First-principles data

orthorhombic CdBeSe$_{2}$ (cadmium beryllium selenide) (Pna2$_{1}$, no. 33) was studied in r2SCAN+rVV10, where its density equals 5.28 g/cm³, its energy above competing phases equals 20 meV/atom and its cohesive energy equals 3.47 eV/atom.
ScMgCBr (P63mc) was studied in r2SCAN, where its bulk modulus equals 79 GPa.
Within r2SCAN, NaTcO(AsO4) (C2/c) is found to have a shear modulus of 51 GPa and a Young's modulus of 129 GPa.
The (01$\bar{1}$5) surface plane of rhombohedral La$_{2}$Ru$_{3}$Ge (lanthanum ruthenium germanide) (R$\bar{3}$m, no. 166) was studied in PBEsol, where its surface energy equals 1.49 J/m2.
Within r2SCAN, MnFeCoSi (F-43m) is found to have a shear modulus of 131 GPa and a Young's modulus of 333 GPa.
orthorhombic LaIrO$_{3}$ (lanthanum iridium oxide) (Pnma, no. 62) was studied in HSE06, where its volume equals 12.6 Å³/atom.
Within r2SCAN, monoclinic SrZrO$_{3}$ (strontium zirconium oxide) (P2$_{1}$/c, no. 14) is found to have a magnetic moment of 0.00 μB/atom.
Au2RuMoO6 (Pc) was studied in r2SCAN, where its density equals 8.86 g/cm³, its energy above competing phases equals 109 meV/atom and its cohesive energy equals 4.68 eV/atom.
tetragonal intermetallic FeCo$_{2}$ (I4/mmm, no. 139) was studied in r2SCAN, where its magnetisation μ0M in r2SCAN equals 2.26 T.
trigonal InTiN$_{2}$ (indium titanium nitride) (P3, no. 143) was studied in r2SCAN, where its formation energy equals -0.97 eV/atom.
MgW2N4 (R-3m) was studied in HSE06, where its calculated band gap equals 2.07 eV.
Within r2SCAN+rVV10, GaSb3O6 (P21/c) is found to have a volume of 14.6 Å³/atom.
CrWF7 (C2/c) was studied in r2SCAN+U+rVV10, where its magnetic moment equals 0.00 μB/atom.
Within r2SCAN, triclinic La$_{2}$AlCr$_{2}$N$_{5}$ (lanthanum aluminum chromium nitride) (P$\bar{1}$, no. 2) is found to have a volume of 13.3 Å³/atom.
Within PBEsol, triclinic ScMg$_{3}$W$_{6}$Si$_{8}$ (scandium magnesium tungsten silicide) (P1, no. 1) is found to have a magnetic moment of 0.00 μB/atom.
Within r2SCAN, Sn4Si (P-3m1) is found to have a formation energy of 0.29 eV/atom.